gaseous CdO, name: cadmium monoxide
functional: ωB97M-V//ωB97X-D3(BJ)
remark: not checked against measurements; spin-contaminated; the neutral has a lower form
vertical ionization energy: 8.44 eV
adiabatic ionization energy: 8.41 eV
adiabatic electron affinity: 2.05 eV

As1 Ga1 (F-43m), stretched along [111] with all other stress components relaxed to a constant 8 GPa hydrostatic pressure, stress and strain in excess of their hydrostatic values
functional: r2SCAN meta-GGA
transverse strain (perpendicular to the load and to [1-10], at 25% tensile strain): -2.8 %

Cu (Fm-3m), solute Ag on the (100) surface, unreconstructed, with the step along [011], on the vicinal (9 -1 1) surface with terraces 11.4 Å wide, one Ag per 7.6 Å of step, with Ag in place of a step-edge Cu atom
functional: DFT (PBEsol)
height above the unrelaxed step edge: 0.19 Å
offset from the unrelaxed step edge towards the lower terrace: -0.01 Å
shortest Ag-Cu distance: 2.59 Å

Al2 O3, O PKA, corundum lattice, 190-atom box at 0 K, 35.7 eV transferred to an atom with 4 bonds to Al, knock-on direction roughly 3° from [0001], 49° from heading straight at a bonded atom, O atom 4.3 Å ahead lying 0.3 Å off the initial line of flight, single simulation
functional: r²SCAN molecular dynamics
distance of the struck atom from its site (at 2.74 fs): 0.56 Å
distance of the struck atom from its site (at 3.88 fs): 0.78 Å
distance of the struck atom from its site (at 5.69 fs): 1.12 Å
distance of the struck atom from its site (at 8.42 fs): 1.56 Å
distance of the struck atom from its site (at 12.56 fs): 2.10 Å
distance of the struck atom from its site (at 18.56 fs): 2.76 Å

Ag4 Sb2 Sr1 (R-3m), after r2SCAN structural relaxation
functional: r²SCAN + SOC
product ρλ of resistivity and mean free path (constant mean free path, along a): 64.0 ×10⁻¹⁶ Ω m²
product ρλ of resistivity and mean free path (constant mean free path, along c): 76.0 ×10⁻¹⁶ Ω m²
product ρλ of resistivity and mean free path (constant mean free path, from the conductivity's mean over directions): 67.6 ×10⁻¹⁶ Ω m²

bare CoSi2(111), ending in a Si-Co-Si trilayer, Si atom (bonded to 2 H and 2 N, and to Co of the surface) of intact adsorbed SiH2(NEt2)2, coverage 0.91 per nm²
functional: r²SCAN+rVV10
remark: partly dissociated, with a bond stretched by over 18%; at best metastable, as a reacted form is lower
bond length Si-H: 1.48 Å
shortest bond length Si-N: 2.07 Å
longest bond length Si-N: 2.08 Å
bond length Si-Co (to the surface): 2.33 Å
height above the adsorbate-free surface's top heavy atom: 1.8 Å

the aqueous cleavage of the Si-O bond of SiF3-OSi(OH)3 (a cluster model of SiO2) by HF with H3PO4, 3 further explicit waters, etchant at 1 mol/L, its parts already together, associative path
functional: B3LYP-D4/C-PCM
remark: this method missed its lab check
Gibbs energy rise at 25 °C (between the two points that set ωB97M-V's barrier): 9.4 kJ/mol

clean (111) surface of bixbyite In2O3, ligand transfer O* + NbCl5 → O-NbCl4* + Cl*, which hands Cl to a top In atom (originally bonded to 5 O), surface unit cell of 1.78 nm²
functional: ωB97M-V//r²SCAN+rVV10
remark: not checked against measurements
adsorption energy before reaction (negative if bound): -3.08 eV

one molecule of Cl2 on freestanding holey graphene with one carbon hexagon removed and the 6 C atoms bordering the hole exchanged for N
functional: HSE06-D3(BJ) on r²SCAN+rVV10 geometries
remark: r2SCAN+rVV10 missed its lab check on the few such cases measured; partly strain, at r2SCAN+rVV10's lattice constant
energy relative to the free gas (at the transition state for passing through): 0.76 eV
barrier to pass through the sheet from its physisorption well: 1.11 eV
barrier from its well within the opening to the highest point of its way through: 0.46 eV

wurtzite AlN with Sc on 16.7% of the cation sites, with the dopants filling whole columns along c, stress-free, Al40Sc8N48 cell
functional: r²SCAN+rVV10
remark: this method missed its lab check
electromechanical coupling kt²: 12.1 %

interstitial hydrogen in amorphous Ga2O3, average over 13 sites with 2 Ga around the site
functional: HSE06 hybrid DFT
remark: a learned potential made the glass; probably too shallow; leaves out levels buried in the valence band
filled Kohn-Sham level of H relative to the conduction band minimum (charge -1): -2.95 eV

the gas-phase dissociative ionization e⁻ + IrO2H2 → IrO2H + H⁺ + 2 e⁻
functional: PBE0-D3(BJ)//ωB97X-D3(BJ)
remark: not checked against measurements
thermochemical threshold energy at 0 K: 15.53 eV

an isolated pair of neutral Al and Rh atoms, lowest electronic state found, relative to the separate atoms
functional: scalar-relativistic CCSD(T)
remark: not checked against measurements
interaction energy (0.5 Å apart): 1111.0 eV
interaction energy (0.6 Å apart): 631.3 eV
interaction energy (0.7 Å apart): 381.7 eV
interaction energy (0.8 Å apart): 239.2 eV
interaction energy (0.9 Å apart): 151.3 eV
interaction energy (1 Å apart): 94.61 eV

amorphous In-Ga-Zn-O (In:Ga:Zn = 1:3:2), Zn atom (bonded to 4 O; 3.37 Å from the defect) at an O vacancy holding one H (charge +1; as H on metal; the missing O was bonded to 1 In and 2 Ga; nearest metals Ga at 1.8 Å, In at 2.1 Å, Ga at 2.8 Å, Ga at 3.2 Å and Ga at 3.2 Å)
functional: r2SCAN meta-GGA
remark: not checked against measurements; a learned potential made the glass; without the cell's charged background, about 0.2 eV higher per unit of positive charge; with the core hole its sign may differ
initial-state Zn 1s binding-energy shift (relative to its element's mean in the defect-free film): 0.04 eV
initial-state Zn 1s binding-energy shift (relative to the same atom without the defect): -0.11 eV

butanal adsorbed on Si(100)-(2×1), with one OH and one H on each dimer, and every OH on the same side of the row, coverage 0.85 × 10¹⁴ cm⁻², molecular state
functional: r²SCAN+rVV10
remark: at best metastable, as a reacted form is lower in r2SCAN+rVV10
deformation energy of the surface: 0.08 eV
deformation energy of the adsorbate: 0.03 eV
interaction energy of the deformed adsorbate and surface: -0.78 eV
nonlocal dispersion term of the adsorption energy: -0.25 eV

low-density amorphous InGaZnO4 (4.75 g/cm³), H atom (of a hydroxyl; nearest O at 0.989 and 1.72 Å; its O has Zn at 1.90 Å (which has 4 O), In at 2.15 Å (5 O)) at interstitial H (charge -1; as a hydroxyl; nearest metals Zn at 2.6 Å, In at 2.8 Å, In at 2.8 Å, Zn at 2.9 Å and Zn at 3.1 Å)
functional: HSE06 on r²SCAN geometries
remark: such values missed their lab check, which had only other elements; a learned potential made the glass; it may ionize in a larger cell; metals trap two of the electrons, and in HSE06 such forms are almost never as stable as charge +1
quadrupole coupling C_Q of ²H: 0.216 MHz
field-gradient asymmetry η: 0.08